Calculated properties

IrB3 (11-20) surface (P-6m2), 5.8 Å film by GGA-PBEsol (remark: doubtful) => density of states within about 0.2 eV of the Fermi level 0.391 states/eV per atom
NbZrN (P4/nmm) by r²SCAN => density of states within about 0.2 eV of the Fermi level 0.465 states/eV per atom